Simulation summary

Q: What does PBEsol on r2SCAN+rVV10 geometries give for a shorted capacitor of polar (Pca21) ZrO2 (001) between W(110) electrodes (8 cation planes thick, bcc W strained to fit the film, abrupt single-domain model, polarization counted from cubic fluorite, with 1/2 O removed and 1/2 N added for each outermost cation at its top interface, polarized toward the top interface) (remark: not checked against measurements)?
A: The out-of-plane electric field E_z inside the film (negative if antiparallel to P) is -0.9 MV/cm.

Task: estimate the RPBE on r2SCAN+rVV10 geometries result for a shorted capacitor of polar (Pca21) HfO2 (001) between CoAl(110) electrodes (8 cation planes thick, CsCl-type CoAl strained to fit the film, abrupt single-domain model, polarization counted from cubic fluorite) (remark: not checked against measurements; the electrode is strained by up to 7.3%).
Answer: out-of-plane electric field E_z inside the film (negative if antiparallel to P) 6.9 MV/cm

Q: What does RPBE on r2SCAN+rVV10 geometries give for a shorted capacitor of wurtzite AlN (0001) between TaC(110) electrodes (8 cation planes thick, rock-salt TaC strained to fit the film, abrupt single-domain model) (remark: not checked against measurements; an electrode reconstructed)?
A: The out-of-plane electric field E_z inside the film (negative if antiparallel to P) is -0.5 MV/cm.

Task: estimate the r2SCAN+rVV10 result for a shorted capacitor of wurtzite Zn0.67Mg0.33O (0001) between Si-ended NiSi2(111) electrodes (8 cation planes thick, ordered alloy with zigzag chains of the rarer cation, fluorite-type NiSi2 strained to fit the film, abrupt single-domain model) (remark: not checked against measurements; carriers spilled into the film in r2SCAN+rVV10, so barriers and fields reflect a pinned band edge, not the interface).
Answer: out-of-plane electric field E_z inside the film (negative if antiparallel to P) 0.0 MV/cm

Q: What does TASK on r2SCAN+rVV10 geometries give for a (100) slab of the tetragonal P42/nmc polymorph of ZrO2 between short-circuited Ir(110) capacitor plates (thickness 8 cation planes, lattice fixed to that of the polar phase, pseudocubic notation, in-plane fourfold axis along the long axis of the polar phase, fcc Ir electrodes matched to the film, abrupt single-domain) (remark: not checked against measurements)?
A: The out-of-plane electric field strength in the film is 0.4 MV/cm.

Q: What does LDA on r2SCAN+rVV10 geometries give for a metal-ferroelectric-metal stack of (001)-oriented P4mm PbZr0.5Ti0.5O3 and Au(001) electrodes at zero bias (film of 17 cation planes with (Zr,Ti)O2 termination, ordered alloy, fcc Au strained to match the film, sharp interfaces with a single domain) (remark: not checked against measurements; sensitive to the k-mesh)?
A: The out-of-plane electric field E_z inside the film (negative if antiparallel to P) is -3.4 MV/cm.

Task: estimate the LDA on r2SCAN+rVV10 geometries result for a shorted capacitor of wurtzite Al0.86B0.14N (0001) between WSi2(110) electrodes (8 cation planes thick, ordered alloy with zigzag chains of the rarer cation, tetragonal WSi2 strained to fit the film, single domain) (remark: not checked against measurements; an interface reacted).
Answer: out-of-plane electric field E_z inside the film (negative if antiparallel to P) -2.8 MV/cm

Q: What does PBEsol on r2SCAN+rVV10 geometries give for an MFM capacitor at V = 0 (film: Pca21 Hf0.5Zr0.5O2 (111), both electrodes: Ru (0001)) (6 cation planes thick, ordered alloy, hcp Ru strained to the oxide's in-plane lattice, abrupt single-domain model, P relative to fluorite (cubic), top Ru electrode with its interface plane replaced by Mo, P away from the top interface) (remark: not checked against measurements)?
A: The out-of-plane electric field E_z inside the film (negative if antiparallel to P) is 5.3 MV/cm.

Q: What does r2SCAN+rVV10 give for an MFM capacitor at V = 0 (film: Pca21 ZrO2 (001), both electrodes: Mo (110)) (8 cation planes thick, bcc Mo strained to fit the film, abrupt single-domain model, polarization counted from cubic fluorite, with 1/2 F added for each outermost cation at its top interface, polarized toward the top interface) (remark: not checked against measurements)?
A: The out-of-plane electric field E_z inside the film (negative if antiparallel to P) is 0.7 MV/cm.

Q: What does LDA on r2SCAN+rVV10 geometries give for a wurtzite-type Ga0.67Sc0.33N(0001) capacitor with Ir-terminated IrAl(001) electrodes at zero bias (IrAl of CsCl structure type constrained to the film's in-plane cell, ordered alloy 8 cationic layers thick with minority cations along zigzag chains, one domain, sharp interfaces) (remark: not checked against measurements)?
A: The out-of-plane electric field E_z inside the film (negative if antiparallel to P) is -1.0 MV/cm.

Q: What does PBEsol on r2SCAN+rVV10 geometries give for a shorted capacitor of polar (Pca21) Hf0.5Zr0.5O2 (001) between Ti-ended TiN(111) electrodes (8 cation planes thick, ordered alloy, rock-salt TiN strained to fit the film, abrupt single-domain model, polarization counted from cubic fluorite, with W in place of the metal of the electrode's first plane at its top interface, polarized toward the top interface) (remark: not checked against measurements)?
A: The out-of-plane electric field E_z inside the film (negative if antiparallel to P) is 3.3 MV/cm.

Q: What does r2SCAN+rVV10 give for a polar o-phase (Pca21) Hf0.5Zr0.5O2 (111) layer between two grounded Pt (111) contacts (6 cation planes thick, ordered alloy, fcc Pt strained to fit the film, abrupt single-domain model, polarization counted from cubic fluorite, with 1/2 O added and 1/2 H added for each outermost cation at its top interface, polarized toward the top interface) (remark: not checked against measurements; an electrode reconstructed)?
A: The out-of-plane electric field E_z inside the film (negative if antiparallel to P) is 1.8 MV/cm.

Task: estimate the TASK on r2SCAN+rVV10 geometries result for a TiN(001)/P4mm-KNbO3(001)/TiN(001) capacitor under short-circuit boundary conditions (16 cation planes thick, ending in NbO2 below and KO above, rock-salt TiN strained to fit the film, started as one domain, polarized toward the top interface, polarity named as it started) (remark: not checked against measurements; the electrode is strained by up to 6.0%; the film split into two opposed domains, so its polarization and field are only means; carriers spilled into the film in r2SCAN+rVV10, so barriers and fields reflect a pinned band edge, not the interface; rough, as the potential in the film isn't linear).
Answer: out-of-plane electric field E_z inside the film (negative if antiparallel to P) -1.0 MV/cm

Task: estimate the PBEsol on r2SCAN+rVV10 geometries result for a shorted metal/AlN/metal structure ((0001)-oriented wurtzite film, Ru(0001) electrodes) (8 cation planes thick, hcp Ru strained to fit the film, abrupt single-domain model, with 2/3 N added for each outermost cation at its top interface, polarized toward the top interface) (remark: not checked against measurements).
Answer: out-of-plane electric field E_z inside the film (negative if antiparallel to P) -0.2 MV/cm

Task: estimate the PBEsol on r2SCAN+rVV10 geometries result for a shorted capacitor of wurtzite Al0.67Sc0.33N (0001) between Ti-ended TiN(111) electrodes (8 cation planes thick, ordered alloy with zigzag chains of the rarer cation, rock-salt TiN strained to fit the film, single domain, with 1/3 O added for each outermost cation at its top interface, polarized toward the top interface) (remark: not checked against measurements; the electrode is strained by up to 5.6%).
Answer: out-of-plane electric field E_z inside the film (negative if antiparallel to P) 4.6 MV/cm

Q: What does PBEsol on r2SCAN+rVV10 geometries give for an MFM capacitor at V = 0 (film: Pca21 Hf0.5Zr0.5O2 (001), both electrodes: W (110)) (8 cation planes, ordered alloy film, bcc W strained in-plane to the film, monodomain with abrupt interfaces, P from cubic fluorite, top electrode's first atomic layer swapped entirely for Nb, down-polarized (away from the top interface)) (remark: not checked against measurements)?
A: The out-of-plane electric field E_z inside the film (negative if antiparallel to P) is 4.6 MV/cm.